compound; symmetry; system; method; remark; result; experimental value
trigonal KPtO6I; P312, no. 149; (11-20)-oriented surface, 5.2 Å film; DFT-HSE06; -; calculated lowest direct bandgap 2.834 eV; -
rhombohedral SnHgSe2; R3m, no. 160; two-dimensional structure, 2 layers; DFT-HSE06; -; calculated lowest direct bandgap 0.412 eV; -
rhombohedral Ga4AlN2As3; R3m, no. 160; (11-20)-oriented surface, 3.7 Å film; DFT-PBEsol; -; calculated lowest direct bandgap 2.035 eV; -
rhombohedral ZnSe; R3m, no. 160; (11-20)-oriented surface, 4.0 Å film; DFT-HSE06; -; calculated lowest direct bandgap 3.718 eV; bulk ZnSe (zincblende, F-43m): band gap = 2.7 eV (298 K)
SrCF; C2/m; (010) surface, 6.1 Å film; DFT-HSE06; -; calculated lowest direct bandgap 4.389 eV; -
tetragonal Ag2TeI4; I4/m, no. 87; (100)-oriented surface, 12.0 Å film; N12-SX; -; calculated lowest direct bandgap 1.896 eV; -
monoclinic ScO2; C2/m, no. 12; -; GW (G0W0@PBE); -; calculated lowest direct bandgap 5.672 eV; -
trigonal NaGeBiTe3; P3m1, no. 156; (11-20)-oriented surface, 4.3 Å film; HISS; -; calculated lowest direct bandgap 2.156 eV; -
rhombohedral Ga5N2As2Sb; R3m, no. 160; (11-20)-oriented surface, 7.4 Å film; r²SCAN+D3(BJ); -; calculated lowest direct bandgap 1.406 eV; -
tetragonal RbMgAgTe2; I-4m2, no. 119; (100)-oriented surface, 9.0 Å film; DFT-r2SCAN; doubtful: the cells may differ in a second way, such as a distortion that only some of them made, so their differences needn't come from the stated change; calculated lowest direct bandgap 1.912 eV; -
rhombohedral CsYbS2; R-3m, no. 166; (11-20)-oriented surface, 4.0 Å film; DFT-r2SCAN; 4f levels left out; calculated lowest direct bandgap 3.441 eV; -
monoclinic InGa3Al2As6; C2, no. 5; (100)-oriented surface, 18.2 Å film; HISS+SOC; -; calculated lowest direct bandgap 1.712 eV; -
rhombohedral TlTaF6; R-3m, no. 166; -; DFT-HSE06; -; "calculated lowest direct bandgap 6.327 eV; hole conductivity effective mass (directional harmonic mean) 1.431 mₑ"; -
monoclinic Hg2ZnSeTe2; Cm, no. 8; (010)-oriented surface, 6.6 Å film; MS1; -; calculated lowest direct bandgap 1.135 eV; -
tetragonal MgAl2GeN4; I-42m, no. 121; (100)-oriented surface, 11.3 Å film; DFT-HSE06; -; calculated lowest direct bandgap 0.898 eV; -
Al4GaP3As2; Cm; -; DFT-r2SCAN; -; calculated lowest direct bandgap 1.593 eV; -